Simulation summary

Crystal & Symmetry & System & Theory & Remark & Result \\
\hline
Ga2CS & R3m & -1% uniaxial strain along [0001] & PET-OMat-S (machine-learned potential) & - & average volume per atom 16.3 A^3/atom \\
zirconium nitride (ZrN) & Fm$\bar{3}$m, cubic & same cell size and shape as TiN & optB88-vdW & without LO-TO splitting & highest-frequency Γ mode without LO–TO splitting 714 1/cm \\